Computed values

We ran RPBE on r²SCAN geometries on amorphous TaB2 with one Ta atom replaced by Zn (site-averaged) (remark: not checked against measurements; a learned potential made the glass; some hops end in hardly any well; only 2 sites gave a value; sites were chosen for an easy hop of the host's atom) and found that its migration barrier into a neighboring Ta vacancy is 0.30 eV.
When amorphous Ta50C25N25 with one Ta atom replaced by Pd (site-averaged) is calculated with r2SCAN meta-GGA (remark: not checked against measurements; a learned potential made the glass; some hops end in hardly any well; sites were chosen for an easy hop of the host's atom), the migration barrier into a neighboring Ta vacancy is 0.20 eV.